First-principles data

Compound  Symmetry  Functional  Density [g/cm³]  Cohesive energy [eV/atom]
zinc beryllium oxide Zn3Be2O5  #36  PBE  4.96  4.55